Simulation summary

compound & space group & case & experiment & theory & remark & result \\
\hline
rhombohedral Cd$_{7}$ZnSeTe$_{7}$ & R3m, #160 & - & - & MACE-MPA-0 (machine-learned potential) & - & lowest zone-centre optic mode frequency (negative when imaginary) 14.04 cm⁻¹ \\
trigonal ScGaAlN$_{3}$ & P3m1, #156 & under +5.4% shear between [0001] and [11$\bar{2}$0] & - & PBEsol & - & lowest zone-centre optic mode frequency (negative when imaginary) 88.99 cm⁻¹; orientationally averaged electronic relative permittivity ε$_{r}$,∞ 8.009; n$_{avg}$ (long-wavelength limit, mean over directions) 2.830 \\
monoclinic CdZn$_{4}$Se$_{3}$Te$_{2}$ & Cm, #8 & - & - & MACE-MPA-0 (machine-learned potential) & - & lowest zone-centre optic mode frequency (negative when imaginary) 34.90 cm⁻¹ \\
tetragonal MnFeCoPt & I$\bar{4}$m2, #119 & - & - & PBEsol & not the ground state & lowest zone-centre optic mode frequency (negative when imaginary) 153.7 cm⁻¹ \\
rhombohedral AgInSeTe & R3m, #160 & - & - & MACE-MPA-0 (machine-learned potential) & - & lowest zone-centre optic mode frequency (negative when imaginary) 30.15 cm⁻¹ \\
Hf2ZnO & Cmcm & - & - & SevenNet-l3i5 (machine-learned potential) & doubtful: it relaxed to a cell whose proportions differ from the given one's by over 8% & lowest zone-centre optic mode frequency (negative when imaginary) 55.74 cm⁻¹ \\
trigonal Ni$_{7}$SnAl$_{4}$ & P$\bar{3}$m1, #164 & - & - & r2SCAN & - & lowest zone-centre optic mode frequency (negative when imaginary) 76.85 cm⁻¹ \\
FeIr2Zn & P4/mmm & - & - & PBEsol & not the ground state & lowest zone-centre optic mode frequency (negative when imaginary) 95.79 cm⁻¹ \\
rhombohedral ZnRhCl$_{6}$ & R$\bar{3}$, #148 & - & - & SevenNet-l3i5 (machine-learned potential) & - & lowest zone-centre optic mode frequency (negative when imaginary) 48.90 cm⁻¹ \\
tetragonal CoCu$_{3}$ & I4/mmm, #139 & - & - & MACE-MPA-0 (machine-learned potential) & - & lowest zone-centre optic mode frequency (negative when imaginary) 157.0 cm⁻¹ \\
dolomite CaMgC$_{2}$O$_{6}$ & - & - & refractive index = 1.622 (dolomite, single crystal, at 589 nm, mean of principal indices), size of the birefringence = 0.179 (dolomite, single crystal, at 589 nm, maximum birefringence) & r2SCAN+D3(BJ) & - & lowest zone-centre optic mode frequency (negative when imaginary) 151.8 cm⁻¹; orientationally averaged electronic relative permittivity ε$_{r}$,∞ 2.666; n$_{avg}$ (long-wavelength limit, mean over directions) 1.633; signed birefringence (n$_{ε}$ − n$_{ω}$) -0.173 \\
hexagonal Nb$_{5}$AlC$_{2}$ & P$\bar{6}$m2, #187 & - & - & PET-OMat-S (machine-learned potential) & - & lowest zone-centre optic mode frequency (negative when imaginary) -46.33 cm⁻¹ \\